{"formula": "tetragonal RuMg₈", "sg": "I4/mmm, no. 139", "xc": "r2SCAN meta-GGA", "B0 [GPa]": 48}
{"formula": "orthorhombic CuLa₂AsS₅", "sg": "Cmc2₁, no. 36", "xc": "r2SCAN meta-GGA", "average volume per atom [Å³ per atom]": 22}
{"formula": "monoclinic Al₃GaIr₂Sc₂", "sg": "Cm, no. 8", "xc": "r2SCAN meta-GGA", "calculated energy gap [eV]": 0.0}
{"formula": "orthorhombic Cu₅RhNi₂", "sg": "Pbam, no. 55", "xc": "r2SCAN meta-GGA", "product of resistivity and electron mean free path along the least favourable axis [×10⁻¹⁶ Ω m²]": 16.4}
{"formula": "monoclinic C₂₁H₁₅BrO", "sg": "Cc, no. 9", "xc": "r2SCAN+rVV10", "electron effective mass along the c axis [m0]": 5.6, "me* along b [m0]": 5.7, "effective mass of electrons normal to the (100) plane [m0]": 10}
{"formula": "monoclinic KCN₄HO₅", "sg": "Cc, no. 9", "xc": "r2SCAN meta-GGA", "average volume per atom [Å³ per atom]": 12}
{"formula": "cubic CrCu₆O₈", "sg": "Pm3̄, no. 200", "xc": "HSE06 hybrid DFT", "calculated energy gap [eV]": 2.4}
{"formula": "orthorhombic AgMgCa₂", "sg": "Amm2, no. 38", "xc": "r2SCAN meta-GGA", "R at λ = 450 nm [%]": 75, "R at λ = 550 nm [%]": 78, "R at λ = 633 nm [%]": 81, "R at λ = 650 nm [%]": 81}